crystal & case & theory & remark & thermochemical threshold E_th(0 K) [eV] \\
\hline
gas-phase dissociative electron attachment e⁻ + Y(vinyl)Cl2 → YCl2 + C2H3⁻ & - & r2SCAN-D4//ωB97X-D3(BJ) & not checked against measurements & 2.88 \\
gas-phase ion-pair formation e⁻ + ScCp3 → ScCp2⁺ + Cp⁻ + e⁻ & - & r2SCAN-D4//ωB97X-D3(BJ) & not checked against measurements & 6.42 \\
the gas-phase dissociative ionization e⁻ + TiH2F → TiH2 + F⁺ + 2 e⁻ & - & PBE0-D3(BJ)//ωB97X-D3(BJ) & not checked against measurements & 23.59 \\
gas-phase dissociative ionization e⁻ + Te(SiMe3) → Te + SiMe3⁺ + 2 e⁻ & - & ωB97M-V//ωB97X-D3(BJ) & not checked against measurements & 9.02 \\
gas-phase dissociative electron attachment e⁻ + HfMeCl → HfMe⁻ + Cl & - & B2GP-PLYP-D3(BJ)//ωB97X-D3(BJ) & not checked against measurements & 5.18 \\
gas-phase dissociative electron attachment e⁻ + GaMe2(CF3) → GaMe2 + CF3⁻ & - & r2SCAN-D4//ωB97X-D3(BJ) & not checked against measurements & 1.55 \\
dissociative electron attachment to gas-phase CoF(OH) yielding F⁻ and Co(OH) & - & r2SCAN-D4//ωB97X-D3(BJ) & not checked against measurements & 2.13 \\
gas-phase electron–SiCl(NH2)3 collision process yielding the Si(NH2)3⁺ fragment ion, a neutral Cl atom and 2 free electrons & - & ωB97M-V//ωB97X-D3(BJ) & not checked against measurements & 10.43 \\
gas-phase dissociative ionization e⁻ + Zn(OH)(acac) → Zn(OH)⁺ + acac + 2 e⁻ & acac: acetylacetonato & B2GP-PLYP-D3(BJ)//ωB97X-D3(BJ) & not checked against measurements & 12.86 \\
gas-phase dissociative electron attachment e⁻ + SiMe3(OiPr) → SiMe3⁻ + OiPr & - & B2GP-PLYP-D3(BJ)//ωB97X-D3(BJ) & not checked against measurements & 4.35 \\
electron-impact fragmentation of RhCl4 gas into the cation RhCl3⁺ and the atomic anion Cl⁻ & - & CCSD(T)//ωB97X-D3(BJ) & not checked against measurements; a ground state's spin is unsure & 8.39 \\
the gas-phase dissociative electron attachment e⁻ + SnMe2Et → SnMeEt⁻ + CH3 & - & r2SCAN-D4//ωB97X-D3(BJ) & not checked against measurements & 0.70 \\
gas-phase dissociative ionization e⁻ + WCp2H2 → WCpH2⁺ + Cp + 2 e⁻ & - & ωB97M-V//ωB97X-D3(BJ) & not checked against measurements & 12.24 \\
the gas-phase ion-pair formation e⁻ + CoCl(OH) → CoCl⁺ + OH⁻ + e⁻ & - & B2GP-PLYP-D3(BJ)//ωB97X-D3(BJ) & not checked against measurements & 11.05 \\
the gas-phase dissociative electron attachment e⁻ + i-C3F7I → i-C3F7⁻ + I & parent molecule: heptafluoro-2-iodopropane & ωB97M-V//ωB97X-D3(BJ) & not checked against measurements & -0.50 \\
gas-phase dissociative ionization e⁻ + AsCl2(NEt2) → AsCl2 + NEt2⁺ (rearranged) + 2 e⁻ & - & r2SCAN-D4//ωB97X-D3(BJ) & not checked against measurements & 7.56 \\
gas-phase dissociative ionization e⁻ + SnEtCl → SnCl⁺ + C2H5 + 2 e⁻ & - & CCSD(T)//ωB97X-D3(BJ) & not checked against measurements & 9.36 \\
dissociative electron attachment to gas-phase TaF5(py) yielding TaF5⁻ and pyridine & py: pyridine & ωB97M-V//ωB97X-D3(BJ) & not checked against measurements & 0.28 \\
dissociative electron ionisation of isolated MnH(CO)2 (products: MnH(CO), CO⁺, 2 e⁻) & - & PBE0-D3(BJ)//ωB97X-D3(BJ) & not checked against measurements; a ground state's spin is unsure & 14.73 \\
the gas-phase dissociative electron attachment e⁻ + BEt2Cl → BEt2⁻ + Cl & - & B2GP-PLYP-D3(BJ)//ωB97X-D3(BJ) & not checked against measurements & 5.12 \\
the gas-phase dissociative ionization e⁻ + CF3CHFCHF2 → CHF2CHF⁺ + CF3 + 2 e⁻ & parent molecule: 1,1,1,2,3,3-hexafluoropropane & PBE0-D3(BJ)//ωB97X-D3(BJ) & - & 13.13 \\
gas-phase dissociative electron attachment e⁻ + TiCp(NH2)3 → TiCp(NH2)2 + NH2⁻ & - & B2GP-PLYP-D3(BJ)//ωB97X-D3(BJ) & not checked against measurements & 2.67 \\
electron-impact fragmentation of SbCl5 gas into the cation SbCl4⁺ and the atomic anion Cl⁻ & - & CCSD(T)//ωB97X-D3(BJ) & not checked against measurements & 7.05 \\
gas-phase dissociative electron attachment e⁻ + NHSiMe3 → (CH3)2SiNH⁻ + CH3 & parent molecule: trimethylsilylaminyl radical & r2SCAN-D4//ωB97X-D3(BJ) & not checked against measurements & 1.55 \\